DFT results

Al2BPAs2 (P3m1) | rev-vdW-DF2 | calculated smallest direct gap: 0.435 eV
Ti2Pt2GeSi (R3m) | DFT (r2SCAN) | calculated smallest direct gap: 1.444 eV
Sr2AuAs (R3m) | hybrid DFT (HSE06) | calculated smallest direct gap: 0.937 eV
Bi4Al3GaO12 (P-1) | DFT-PBEsol | calculated smallest direct gap: 2.845 eV